Calculated properties

According to PW91, a neutral interstitial nitrogen atom (N_i) in gamma-molybdenum monocarbide (supercell size: 36 atoms) has a density of states within about 0.4 eV of the Fermi level of 0.228 states/eV per atom.
At the PET-OMat-S (machine-learned potential) level, the (10-10) surface of Ga3Al3As2PSb3 (P31m) (18.8 Å film) shows a surface energy of 0.42 J/m2.
At the PET-OMAD-S (machine-learned potential) level, Pb3Se2Te (C2/c) shows a formation energy of -0.47 eV/atom.
At the DFT (PBEsol) level, a neutral interstitial carbon atom (C_i) in fcc elemental magnesium (supercell size: 27 atoms) shows a density of states within about 0.4 eV of the Fermi level of 0.419 states/eV per atom.
According to DFT (r2SCAN), a sheet of 3R-TaS2 (R3m) (2 layers) has a density of states within about 0.2 eV of the Fermi level of 0.717 states/eV per atom.
According to PET-MAD-S 1.6 (machine-learned potential), a neutral titanium-on-hafnium antisite (Ti_Hf) in HfZr2TiN4 (P2/m, no. 10) (vs. pure elements, 32 atoms/cell) has a formation energy of 0.08 eV.
At the DFT (PBEsol) level, the (001) facet of VCr2O6 (P42/mnm, no. 136) (thickness t = 12.8 Å) shows a work function of 4.38 eV.
According to SevenNet-l3i5+D3(BJ) (machine-learned potential), a neutral iodine vacancy (V_I) in CsCl-type caesium iodide (Pm-3m, no. 221) (cesium-rich, 32 atoms/cell) has a formation energy of -1.46 eV.
At the DFT (PBE) level, CaAl2Si2 (P-3m1, no. 164) shows a density of states within about 0.4 eV of the Fermi level of 0.128 states/eV per atom.
According to DFT-LDA, a two-dimensional structure of Al2TeSe (R3m, no. 160) (4L) (remark: doubtful) has an ionization energy of 4.93 eV.
At the rev-vdW-DF2 level, CdPbO2 (P4mm, no. 99) shows a formation energy of -1.03 eV/atom.
According to optB88-vdW, SbBN2 (P3m1, no. 156) (remark: doubtful: the average over energy may be far from the value at the Fermi level itself, and can even change the other way) has a density of states within about 0.4 eV of the Fermi level of 0.035 states/eV per atom.
According to vdW-DF-cx, a neutral interstitial hydrogen atom (H_i) in Bi3As5 (R3m, no. 160) (bismuth-rich, 32 atoms/cell) (remark: doubtful: it includes the strain energy of another functional's geometry) has a formation energy of 0.89 eV.
According to DFT (PBEsol), the (001) surface of LuNbO4 (P2/c) (7.8 Å film) has a mean distance to the nearest neighbour of 1.928 Å, a distance between the film's outermost nuclei of 7.151 Å and a shortest distance between two atoms of 1.836 Å.
According to DFT (PBE), vacancy-ordered double perovskite Rb2WCl6 (remark: doubtful: it includes the strain energy of another functional's geometry) has a formation energy of -1.54 eV/atom. When it is measured, the formation enthalpy is -1429 kJ/mol, or -1.646 eV/atom (single crystal, 298 K).
At the DFT (r2SCAN) level, Ag substituting for Cu in Cu2TlTe2 (I4/mmm) (1 in 10) shows a density of states within about 0.4 eV of the Fermi level of 0.366 states/eV per atom.